Computed values

compound  symmetry  system  method  result
lanthanum platinum zinc silicide La$_2$Pt$_4$ZnSi$_3$  P$\bar{4}$m2, No. 115  (112) facet  RPBE  H adsorption energy (RPBE) -0.28 eV
Hf$_{15}$PdC$_8$N$_8$  P1, No. 1  -  r2SCAN  D$_{calc}$ 12.76 g/cm3; energy above the convex hull of competing phases 91 meV atom⁻¹; cohesion energy 7.63 eV per atom; electronic DOS g(E$_F$) 0.16 per eV per atom
cesium gallium phosphide CsGaP  C2/m, No. 12  (001) facet  r2SCAN+rVV10  E$_{vac}$ − E$_F$ 2.11 eV
hafnium titanium germanide Hf$_2$Ti$_3$Ge$_4$  P2$_1$/c, No. 14  -  r2SCAN+rVV10  heat of formation -0.85 eV per atom